DFT results

rev-vdW-DF2 run on atomic hydrogen adsorbed on rhodium (211) with silicon preadsorbed at 20.6 atoms/nm², 1.07 nm² of surface per periodic cell (remark: this method missed its lab check on clean surfaces; the surface itself rearranges; the layer rearranges into a lower form than its reference) finished: H2(g)-referenced formation energy = -0.30 eV, adsorption energy relative to that on the clean surface (positive = destabilized) = 0.26 eV
r²SCAN+rVV10//rev-vdW-DF2 run on CHC* dissociation into CH* and C* on the Co/Si-terminated CoSi(100) surface (remark: not checked against measurements; the surface itself rearranges; the slab's lower magnetic state isn't used) finished: reaction energy E_rxn, non-interacting separate adsorbates = 0.52 eV
transition-state theory on optB88-vdW//r²SCAN+rVV10 run on OH-terminated amorphous TiO2 (4.1 OH nm⁻²), tetrakis(dimethylamido)hafnium adsorbed on a full inhibitor layer of pyridine (bound by pyridine + H* → C5H6N*; 1.4 per nm²), less one molecule per cell,, 1.46 nm² periodic slab, gas held at 10 Pa (remark: not checked against measurements; one patch of a glass that a learned potential made; with estimated vibrations) finished: lg θeq for molecular adsorption at 250 °C, with no reactions considered = 0.0
DD-r²SCAN run on bixbyite indium(III) oxide, substitutional Li impurity at the In site (Li_In), In site type: 6 × O at mean 2.19 Å, spin polarization 1 μB at q = -1 and 0 μB at q = -2 (remark: one charge is never the lowest (negative U); the host also self-traps holes; such values missed their lab check) finished: free-to-bound emission linewidth at 0 K (hole capture in charge state -2) = 0.42 eV
RPBE ΔSCF on r²SCAN+rVV10 geometries run on Ru(0001), with a quarter layer of O in hcp hollows (2×2), Mg atom (bonded to 6 C, and to O of the surface) of intact adsorbed MgCp2, coverage 0.99 per nm² (remark: its lab check passed, but had no case like this; partly dissociated, with a bond stretched by over 18%; its calibration, in a metal, may not carry over) finished: Mg 2p3/2 BE (vs. EF, one-point calibration to experiment) = 50.63 eV
r²SCAN + transition-state theory with r²SCAN vibrations run on Al3Nb in I4/mmm, stoichiometric crystal, D022 structure (remark: this method missed its lab check on diffusion in compounds; leaves out a mechanism that could be faster; uses lower magnetic states in which it wasn't relaxed; a lower path may exist) finished: in-plane (basal) diffusion activation energy Q at 300 °C for net transport of entire formula units (not tracer diffusion) = 5.04 eV, base-10 logarithm of the in-plane (basal) formula-unit diffusion coefficient for net, non-tracer transport, in cm²/s, at 100 °C = -67.6, base-10 logarithm of the in-plane (basal) formula-unit diffusion coefficient for net, non-tracer transport, in cm²/s, at 300 °C = -43.9, base-10 logarithm of the in-plane (basal) formula-unit diffusion coefficient for net, non-tracer transport, in cm²/s, at 400 °C = -37.3, in-plane (basal) D0 of the net-transport diffusivity of complete formula units, not tracer = 2 cm²/s, activation volume of the effective mass-transport diffusion coefficient of complete formula units, non-tracer, ⊥ c = 1.60 atomic volumes
HSE06 ΔSCF on r²SCAN geometries run on In-Ga-O in the amorphous phase (In:Ga at. ratio 1:1), In atom (with a share of the trapped electrons; neighbours O at 2.15, 2.19, 2.20, 2.20 and 2.50 Å; nearest metal In at 2.78 Å; 3.6 Å from the defect) at interstitial H (charge -1; as a hydroxyl; nearest metals Ga at 2.5 Å, In at 2.7 Å, Ga at 2.8 Å, In at 3.1 Å and Ga at 3.3 Å) (remark: not checked against measurements; a learned potential made the glass; it may ionize in a larger cell; metals trap two of the electrons, and in HSE06 such forms are almost never as stable as charge +1; includes a lasting rearrangement of the glass; without the cell's charged background, about 0.2 eV higher per unit of positive charge) finished: ΔBE(In 3d) relative to the In mean in the defect-free film = -0.66 eV
r²SCAN+rVV10 run on clean W(110) surface, reaction [C4H7O]* + Hf(NMe2)4 → NMe2* + [C4H7O]Hf(NMe2)3* (Hf(NMe2)4 = tetrakis(dimethylamido)hafnium) at a full inhibitor layer of butanal (bound by butanal → C4H7O* + ½ H2; 4.0 per nm²), less one molecule per cell,, cell footprint 1.48 nm² finished: d(Hf–O) of the reacting pair at the TS = 2.26 Å, d(Hf–N) of the reacting pair at the TS = 2.43 Å, d(N–W) of the reacting pair at the TS = 2.56 Å, d(O–W) of the reacting pair at the TS = 2.24 Å